Simulation summary

GAM run on Cd3 Hg2 S7 Zn2 (space group R3m, no. 160) (remark: doubtful: it includes the strain energy of another functional's geometry) finished: ΔEf = -0.37 eV/atom
r2SCAN+rVV10 run on HfCoGe2 (space group P4/nmm) finished: ΔEf = -0.47 eV/atom
MACE-MPA-0 (machine-learned potential) run on Mg1 P2 (space group Pna21, no. 33) finished: ΔEf = -0.36 eV/atom
DFT (LDA) run on Ag1 Pt1 Sc1 (space group P4/nmm, no. 129) (remark: doubtful: it includes the strain energy of another functional's geometry) finished: ΔEf = -0.71 eV/atom
r2SCAN+SOC run on Al1 C4 Nb2 Ti1 (space group C2/m, no. 12) finished: ΔEf = -0.54 eV/atom
DFT (LDA) run on Ge1 Pd2 (space group I4/mmm, no. 139) (remark: doubtful: it includes the strain energy of another functional's geometry) finished: ΔEf = -0.45 eV/atom
r2SCAN+D3(BJ) run on Sn2Se3Te (space group Pm), sheet, 1 layer finished: ΔEf = -0.27 eV/atom
hybrid DFT (HSE06) run on Li2 Mg1 S1 Se3 Zr1 (space group Pm, no. 6) (remark: doubtful: it includes the strain energy of another functional's geometry) finished: ΔEf = -1.50 eV/atom
r2SCAN+SOC run on ordered Mg0.75Zn0.25Ga (space group Immm, no. 71) (remark: doubtful: it includes the strain energy of another functional's geometry) finished: ΔEf = -0.05 eV/atom
DFT (r2SCAN) run on As2 Pd4 Sb2 Zr3 (space group I-42m, no. 121) finished: ΔEf = -0.81 eV/atom
hybrid DFT (HSE06) run on Ga2 S2 Te1 (space group Cc, no. 9) finished: ΔEf = -0.64 eV/atom
hybrid DFT (HSE06) run on MgCdZnS3 (space group Imm2) finished: ΔEf = -1.06 eV/atom
PET-OMat-S (machine-learned potential) run on Ir1 Ru1 (space group P-3m1, no. 164) finished: ΔEf = -0.02 eV/atom
hybrid DFT (HSE06) run on Br1 Mg1 Sb1 Se2 (space group C2/m, no. 12) finished: ΔEf = -0.93 eV/atom
DFT (PBEsol) run on Al4 O12 Ti3 (space group R-3, no. 148) finished: ΔEf = -3.02 eV/atom
SevenNet-l3i5 (machine-learned potential) run on ordered LaP0.8As0.2 (space group Immm, no. 71) finished: ΔEf = -1.61 eV/atom